First-principles data

According to rev-vdW-DF2, tetragonal BiOBr has an electron effective mass of 0.40 m_0.